Q: What does the study of a defect (r2SCAN, along one configuration coordinate) give for Co substituting for Ag in tetragonal Ag2CdS4Si (No. 121)?
A: The full width at half-maximum (FWHM) of the defect-related PL band at 300 K is 0.28 eV and the total Huang-Rhys (HR) factor of the defect centre is 6.9.